DFT results

monoclinic HfO2 in P21/c, interstitial F, net spin 1 μB at charge 0 and 0 μB at charge -1, in a metastable form at charge 0
functional: hybrid DFT (HSE06)
remark: such energies were too low in their lab check
vertical optical emission energy, conduction band to defect, charge 0 before capture: 2.82 eV